DFT results

With GFN1-xTB (tight binding), we obtain for Ga2AlP3 (P3m1) a volume per atom of 22 Å3/atom.